Calculated properties

The V$_\text{Y}$ (q = 0) defect in Y$_2$LuScO$_6$ in P$\bar{6}$m2 (pure-element reservoirs, 30-atom supercell) was studied in DFT-r2SCAN, where its E$_{form}$ equals 13.78 eV. Within rev-vdW-DF2, the V$_\text{Se}$ (q = 0) defect (site 3 of 5) in a sheet of Pt$_4$S$_3$Se$_5$ (pure-element reservoirs, 36-atom supercell) is found to have an E$_{form}$ of 2.04 eV. Within r2SCAN+SOC, the V$_\text{C}$ (q = 0) defect in TiW$_4$CN$_4$ in Amm2 (pure-element reservoirs, 50-atom supercell) (remark: doubtful: it includes the strain energy of another functional's geometry) is found to have an E$_{form}$ of 2.58 eV. Within DFT-HSE06, the V$_\text{Sr}$ (q = 0) defect (site 2 of 2) in Sr$_4$RuGaO$_8$ in Cmmm (pure-element reservoirs, 28-atom supercell) (remark: not the ground state; doubtful: it includes the strain energy of another functional's geometry) is found to have an E$_{form}$ of 8.76 eV. Within DFT-HSE06, the Ga$_\text{In}$ (q = 0) defect (site 3 of 3) in In$_3$Ga$_2$Al$_3$As$_8$ in Cm (pure-element reservoirs, 48-atom supercell) (remark: doubtful: it includes the strain energy of another functional's geometry) is found to have an E$_{form}$ of -0.35 eV. The Li$_\text{i}$ (q = 0) defect in Sn$_2$GeSi in P$\bar{6}$m2 (pure-element reservoirs, 32-atom supercell) was studied in DFT (LDA) (remark: doubtful: it includes the strain energy of another functional's geometry), where its E$_{form}$ equals -0.38 eV. Within MACE-MPA-0 (machine-learned potential), the V$_\text{Be}$ (q = 0) defect in BeZnTe$_2$ in P$\bar{4}$m2 (pure-element reservoirs, 32-atom supercell) is found to have an E$_{form}$ of 1.62 eV. The V$_\text{Co}$ (q = 0) defect in Mg$_2$RuCoSb$_2$ in C2/c (pure-element reservoirs, 24-atom supercell) was studied in DFT-r2SCAN (remark: doubtful: it includes the strain energy of another functional's geometry), where its E$_{form}$ equals 0.07 eV.